| compound | space group | functional | volume [Å³/atom] |
|---|---|---|---|
| Ca₄GeAs | P4/mmm, #123 | DFT (LDA) | 27.1 |